Calculated properties

## CaMg4Ag2 (P4_2/mnm)
r2SCAN results
Vzz(Ca): 0.61 ×10²¹ V/m²
Ca quadrupolar asymmetry parameter ηQ: 0.22
magnitude of CQ(Ca): 0.597 MHz
highest-frequency Ca NQR line: 0.127 MHz
Vzz(Mg): 0.99 ×10²¹ V/m²
Mg quadrupolar asymmetry parameter ηQ: 0.23

## CsSrI3 (Cmcm)
r2SCAN+rVV10 results
Vzz(Cs): 1.78 ×10²¹ V/m²
Cs quadrupolar asymmetry parameter ηQ: 0.26
magnitude of CQ(Cs): 0.148 MHz
highest-frequency Cs NQR line: 0.031 MHz
Vzz(Sr): 1.14 ×10²¹ V/m²
Sr quadrupolar asymmetry parameter ηQ: 0.02

## Cu6OF11 (P1)
r2SCAN results
Vzz(O): -18.2 ×10²¹ V/m²
O quadrupolar asymmetry parameter ηQ: 0.33
magnitude of CQ(O): 11.2 MHz
highest-frequency O NQR line: 3.30 MHz

## Mo2C (R-3m)
r2SCAN results
Vzz(Mo): -2.78 ×10²¹ V/m²
Mo quadrupolar asymmetry parameter ηQ: 0.00
magnitude of CQ(Mo): 1.48 MHz
highest-frequency Mo NQR line: 0.444 MHz
Vzz(C): 0.28 ×10²¹ V/m²
C quadrupolar asymmetry parameter ηQ: 0.00

## Zr6FeRu5 (Immm)
r2SCAN results
Vzz(Fe): -0.22 ×10²¹ V/m²
Fe quadrupolar asymmetry parameter ηQ: 0.54

## ScCr2HfS6 (R3)
r2SCAN results
Vzz(Sc): -0.05 ×10²¹ V/m²
Sc quadrupolar asymmetry parameter ηQ: 0.00
magnitude of CQ(Sc): 0.292 MHz
highest-frequency Sc NQR line: 0.062 MHz
Vzz(Hf): -0.51 ×10²¹ V/m²
Hf quadrupolar asymmetry parameter ηQ: 0.00

## La6P3OS2 (C2/m)
r2SCAN+rVV10 results
Vzz(O): 0.81 ×10²¹ V/m²
O quadrupolar asymmetry parameter ηQ: 0.83
magnitude of CQ(O): 0.499 MHz
highest-frequency O NQR line: 0.136 MHz
Vzz(S): -1.00 ×10²¹ V/m²
S quadrupolar asymmetry parameter ηQ: 0.31

## Cs2Li2CeSe4 (C2/m)
r2SCAN+rVV10 results
Vzz(Cs): -6.40 ×10²¹ V/m²
Cs quadrupolar asymmetry parameter ηQ: 0.03
magnitude of CQ(Cs): 0.531 MHz
highest-frequency Cs NQR line: 0.114 MHz
Vzz(Li): -0.049 ×10²¹ V/m²
Li quadrupolar asymmetry parameter ηQ: 0.80

## Fe4Co2GeSi (P-4m2)
r2SCAN results
Vzz(Co): -0.39 ×10²¹ V/m²
Co quadrupolar asymmetry parameter ηQ: 0.30
magnitude of CQ(Co): 3.92 MHz
highest-frequency Co NQR line: 0.832 MHz
Vzz(Ge): 0.04 ×10²¹ V/m²
Vzz(Si): 0.01 ×10²¹ V/m²

## LiBaAuS2 (P2/c)
r2SCAN+rVV10 results
Vzz(Li): 0.102 ×10²¹ V/m²
Li quadrupolar asymmetry parameter ηQ: 0.18
magnitude of CQ(Li): 0.099 MHz
highest-frequency Li NQR line: 0.050 MHz
Vzz(Ba): 5.95 ×10²¹ V/m²
Ba quadrupolar asymmetry parameter ηQ: 0.02

## Pd3Au2Sn2 (R-3m)
r2SCAN results
Vzz(Sn): 15.4 ×10²¹ V/m²
Sn quadrupolar asymmetry parameter ηQ: 0.00

## CaScNpO6 (P-31c)
r2SCAN results
Vzz(Ca): 0.45 ×10²¹ V/m²
Ca quadrupolar asymmetry parameter ηQ: 0.00
magnitude of CQ(Ca): 0.449 MHz
highest-frequency Ca NQR line: 0.096 MHz
Vzz(Sc): 2.57 ×10²¹ V/m²
Sc quadrupolar asymmetry parameter ηQ: 0.00

## CaMgZn2Al (I-4m2)
r2SCAN results
Vzz(Al): -0.07 ×10²¹ V/m²
Al quadrupolar asymmetry parameter ηQ: 0.00
magnitude of CQ(Al): 0.242 MHz
highest-frequency Al NQR line: 0.073 MHz

## MgFeV(P2O7)2 (P1)
r2SCAN+U results
Vzz(V): -7.35 ×10²¹ V/m²
V quadrupolar asymmetry parameter ηQ: 0.70
magnitude of CQ(V): 9.24 MHz
highest-frequency V NQR line: 1.88 MHz

## Mn11Fe(PO4)12 (Pm)
r2SCAN+U results
Vzz(Fe): -7.80 ×10²¹ V/m²
Fe quadrupolar asymmetry parameter ηQ: 0.97

## CeHgV2O8 (I-4m2)
r2SCAN results
Vzz(Ce): 6.89 ×10²¹ V/m²
Ce quadrupolar asymmetry parameter ηQ: 0.00

## Sc4Fe2Ga5 (P2/m)
r2SCAN results
Vzz(Fe): 3.78 ×10²¹ V/m²
Fe quadrupolar asymmetry parameter ηQ: 0.29

## Co2Fe3W(PO4)6 (R3)
r2SCAN+U results
Vzz(W): -34.5 ×10²¹ V/m²
W quadrupolar asymmetry parameter ηQ: 0.06

## HfNiAl2 (P4/mmm)
r2SCAN results
Vzz(Hf): 8.73 ×10²¹ V/m²
Hf quadrupolar asymmetry parameter ηQ: 0.00
magnitude of CQ(Hf): 711 MHz
highest-frequency Hf NQR line: 152 MHz
Vzz(Ni): 0.81 ×10²¹ V/m²
Ni quadrupolar asymmetry parameter ηQ: 0.00

## YSiO (R-3m)
r2SCAN results
Vzz(Y): 2.52 ×10²¹ V/m²
Y quadrupolar asymmetry parameter ηQ: 0.00
Vzz(Si): -3.40 ×10²¹ V/m²
Si quadrupolar asymmetry parameter ηQ: 0.00
Vzz(O): -0.81 ×10²¹ V/m²
O quadrupolar asymmetry parameter ηQ: 0.00

## LaY2Pt (Cmcm)
r2SCAN results
Vzz(La): -9.40 ×10²¹ V/m²
La quadrupolar asymmetry parameter ηQ: 0.45
magnitude of CQ(La): 46.8 MHz
highest-frequency La NQR line: 9.82 MHz
Vzz(Y): 1.80 ×10²¹ V/m²
Y quadrupolar asymmetry parameter ηQ: 0.24

## La3InGa2 (P4/mmm)
r2SCAN results
Vzz(In): -0.93 ×10²¹ V/m²
In quadrupolar asymmetry parameter ηQ: 0.00
magnitude of CQ(In): 17.4 MHz
highest-frequency In NQR line: 2.90 MHz
Vzz(Ga): 0.20 ×10²¹ V/m²
Ga quadrupolar asymmetry parameter ηQ: 0.00

## Sc4RuInGa2 (R-3m)
r2SCAN results
Vzz(Ru): 5.85 ×10²¹ V/m²
Ru quadrupolar asymmetry parameter ηQ: 0.00
magnitude of CQ(Ru): 65.1 MHz
highest-frequency Ru NQR line: 19.5 MHz
Vzz(In): -4.69 ×10²¹ V/m²
In quadrupolar asymmetry parameter ηQ: 0.00

## BaPd2PtIn4 (R-3m)
r2SCAN results
Vzz(Ba): 0.63 ×10²¹ V/m²
Ba quadrupolar asymmetry parameter ηQ: 0.00
magnitude of CQ(Ba): 3.60 MHz
highest-frequency Ba NQR line: 1.80 MHz
Vzz(Pd): -0.89 ×10²¹ V/m²
Pd quadrupolar asymmetry parameter ηQ: 0.00

## Mn3Si2Se6 (P-31c)
r2SCAN results
Vzz(Si): -3.50 ×10²¹ V/m²
Si quadrupolar asymmetry parameter ηQ: 0.00
Vzz(Se): 23.2 ×10²¹ V/m²
Se quadrupolar asymmetry parameter ηQ: 0.36

## Pt6Cu5Si (Immm)
r2SCAN results
Vzz(Si): -0.97 ×10²¹ V/m²
Si quadrupolar asymmetry parameter ηQ: 0.32

## Na3La3SnS8 (R-3m)
r2SCAN+rVV10 results
Vzz(Na): -0.31 ×10²¹ V/m²
Na quadrupolar asymmetry parameter ηQ: 0.29
magnitude of CQ(Na): 0.773 MHz
highest-frequency Na NQR line: 0.392 MHz
Vzz(La): 9.92 ×10²¹ V/m²
La quadrupolar asymmetry parameter ηQ: 0.13

## Rb2UOCl5 (I4mm)
r2SCAN+U results
Vzz(Rb): 0.60 ×10²¹ V/m²
Rb quadrupolar asymmetry parameter ηQ: 0.25
magnitude of CQ(Rb): 1.92 MHz
highest-frequency Rb NQR line: 0.971 MHz
Vzz(O): -0.035 ×10²¹ V/m²
O quadrupolar asymmetry parameter ηQ: 0.00

## Ti2Pd3Au4 (C2/m)
r2SCAN results
Vzz(Ti): -0.88 ×10²¹ V/m²
Ti quadrupolar asymmetry parameter ηQ: 0.42
magnitude of CQ(Ti): 5.27 MHz
highest-frequency Ti NQR line: 1.11 MHz

## MnRu4Al5 (P4/mmm)
r2SCAN results
Vzz(Mn): -1.96 ×10²¹ V/m²
Mn quadrupolar asymmetry parameter ηQ: 0.00
magnitude of CQ(Mn): 15.6 MHz
highest-frequency Mn NQR line: 4.69 MHz

## SrN2Br2 (C2/m)
r2SCAN+rVV10 results
Vzz(Sr): 2.99 ×10²¹ V/m²
Sr quadrupolar asymmetry parameter ηQ: 0.00
magnitude of CQ(Sr): 22.1 MHz
highest-frequency Sr NQR line: 3.68 MHz
Vzz(N): -11.4 ×10²¹ V/m²
N quadrupolar asymmetry parameter ηQ: 0.00

## andalusite-type Al2GeO5
r2SCAN results
Vzz(Ge): 4.28 ×10²¹ V/m²
Ge quadrupolar asymmetry parameter ηQ: 0.82
magnitude of CQ(Ge): 20.3 MHz
highest-frequency Ge NQR line: 3.18 MHz